According to PBEsol, rhombohedral CuNi2IO6 in R3 has a ρ of 6.442 g/cm³, an average nearest-neighbour interatomic distance of 1.963 angstrom, an a of 5.210 angstrom and a mean distance between the copper site and the 6 closest atoms of 2.146 angstrom.
According to r2SCAN, MnFe7 in Fm-3m has a ρ of 7.425 g/cm³, an average nearest-neighbour interatomic distance of 2.602 angstrom, an a of 7.361 angstrom and a mean distance between the manganese site and the 12 closest atoms of 2.602 angstrom.
According to r2SCAN+rVV10, monoclinic PbHg2S2Se in C2 has a ρ of 7.995 g/cm³, an average nearest-neighbour interatomic distance of 2.485 angstrom, an a of 7.363 angstrom, a length of lattice vector b of 4.275 angstrom, a cell parameter along the c axis of 10.04 angstrom and a conventional unit-cell parameter β of 98.91 deg.
According to PBEsol, tetragonal Np2Pt2Tl in P4/mbm (remark: not the ground state) has a ρ of 16.47 g/cm³, an average nearest-neighbour interatomic distance of 2.871 angstrom, an a of 7.758 angstrom, a cell parameter along the c axis of 3.580 angstrom and a mean distance between the thallium site and the 4 closest atoms of 3.042 angstrom.
At the r2SCAN level, orthorhombic NiTe5 in Cmmm shows a ρ of 6.245 g/cm³, an average nearest-neighbour interatomic distance of 2.786 angstrom, an a of 3.952 angstrom, a length of lattice vector b of 15.55 angstrom, a cell parameter along the c axis of 6.029 angstrom and a mean distance between the nickel site and the 4 closest atoms of 2.592 angstrom.
At the PBEsol level, hexagonal CoPb8 in P-62m shows a ρ of 11.55 g/cm³, an average nearest-neighbour interatomic distance of 3.039 angstrom, an a of 8.907 angstrom, a cell parameter along the c axis of 3.592 angstrom and a mean first-shell distance at the Pb site of 3.298 angstrom.
At the r2SCAN level, monoclinic AlScGe2O7 in C2 shows a ρ of 4.385 g/cm³, an average nearest-neighbour interatomic distance of 1.791 angstrom, an a of 6.349 angstrom, a length of lattice vector b of 8.351 angstrom, a cell parameter along the c axis of 4.794 angstrom and a conventional unit-cell parameter β of 101.2 deg.
According to PBEsol, orthorhombic CoNiFe6 in Cmmm has a ρ of 8.610 g/cm³, an average nearest-neighbour interatomic distance of 2.414 angstrom, an a of 2.798 angstrom, a length of lattice vector b of 3.942 angstrom, a cell parameter along the c axis of 15.83 angstrom and a mean distance between the iron site and the 14 closest atoms of 2.582 angstrom.
At the PBEsol level, cubic Ba2CoOsO6 in Fm-3m shows a ρ of 8.129 g/cm³, an average nearest-neighbour interatomic distance of 2.128 angstrom, an a of 7.971 angstrom and a mean distance between the cobalt site and the 4 closest atoms of 2.043 angstrom.
At the HSE06 level, tetragonal K2SF2Cl4 in I4/mmm shows a ρ of 2.218 g/cm³, an average nearest-neighbour interatomic distance of 2.369 angstrom, an a of 6.942 angstrom, a cell parameter along the c axis of 9.012 angstrom and a mean distance between the sulfur site and the 2 closest atoms of 1.773 angstrom.
At the r2SCAN level, tetragonal Ti4TaGe5 in P4/mmm shows a ρ of 7.685 g/cm³, an average nearest-neighbour interatomic distance of 2.783 angstrom, an a of 2.893 angstrom, a cell parameter along the c axis of 18.99 angstrom and a mean distance between the germanium site and the 12 closest atoms of 2.825 angstrom.
According to r2SCAN, monoclinic WHf3S4Se4 in Cm (Cm-type order, 50% pairs of dissimilar atoms) has a ρ of 6.984 g/cm³ and an average nearest-neighbour interatomic distance of 2.523 angstrom.
At the HSE06 level, monoclinic BaZrSn2O7 in C2 shows a ρ of 5.331 g/cm³, an average nearest-neighbour interatomic distance of 2.006 angstrom, an a of 7.601 angstrom, a length of lattice vector b of 9.181 angstrom, a cell parameter along the c axis of 5.222 angstrom and a conventional unit-cell parameter β of 98.89 deg.
According to PBEsol, tetragonal Fe6CoPt2Rh in P4mm has a ρ of 11.95 g/cm³, an average nearest-neighbour interatomic distance of 2.517 angstrom, an a of 2.733 angstrom, a cell parameter along the c axis of 16.50 angstrom and a mean distance between the rhodium site and the 13 closest atoms of 2.667 angstrom.
At the r2SCAN level, triclinic HZn2PS5 in P-1 shows a ρ of 2.906 g/cm³, an average nearest-neighbour interatomic distance of 1.945 angstrom, an a of 6.279 angstrom, a length of lattice vector b of 7.083 angstrom, a cell parameter along the c axis of 8.742 angstrom and a mean first-shell distance at the S site of 1.913 angstrom.
At the r2SCAN level, Ni2Cu3Au3 in P2/m shows a ρ of 13.55 g/cm³, an average nearest-neighbour interatomic distance of 2.590 angstrom, an a of 4.492 angstrom, a length of lattice vector b of 2.771 angstrom, a cell parameter along the c axis of 8.946 angstrom and a conventional unit-cell parameter β of 98.32 deg.